DFT results

According to hybrid DFT (HSE06), a potassium substitutional on aluminum in wurtzite aluminium nitride (charge +1, spin 3/2, about C3v symmetry, nucleus: N with 4 Al at 1.90 to 1.97 Å and 1 K at 2.92 Å, 3.19 Å from the atom with the most spin) (remark: a state with opposed spins is lower; the ground state is unsure) has a smallest-magnitude principal value of the ¹⁴N hyperfine tensor of 0.65 MHz, a nitrogen-14 hyperfine interaction tensor eigenvalue with the middle absolute value of 0.65 MHz, a ¹⁴N hyperfine A-tensor eigenvalue with the largest absolute value of 1.10 MHz and a part of the ¹⁴N hyperfine constant a_iso due to core-electron spin polarization of -0.40 MHz.